Si(100)-(2×1), with one H on each dimer atom versus amorphous SiO2 with 4.1 OH per nm², initial uptake of MoOCl4 with no inhibitor, precursor at 10 Pa; transition-state theory on rev-vdW-DF2//r2SCAN+rVV10 (no better than guessing on published processes) (remark: this method missed its lab check on sticking probabilities; first steps on ideal surfaces, not a film's selectivity; one patch of a glass that a learned potential made; the limits are for a further step that takes 1 s or no time; the slab has a lower form; this approach missed its lab check on selectivity; uptake on H-terminated Si is rough); decadic logarithm of the rate of uptake on H-terminated Si normalised to that on SiO2 (lower bound, 250 °C) -5.7; decadic logarithm of the rate of uptake on H-terminated Si normalised to that on SiO2 (lower bound, 400 °C) -5.6; decadic logarithm of the rate of uptake on H-terminated Si normalised to that on SiO2 (lower bound, 550 °C) -6.5; upper bound on log10 of the ratio of the uptake rate on H-terminated Si to that on SiO2 at 250 °C -2.7; upper bound on log10 of the ratio of the uptake rate on H-terminated Si to that on SiO2 at 400 °C -2.0; upper bound on log10 of the ratio of the uptake rate on H-terminated Si to that on SiO2 at 550 °C -1.5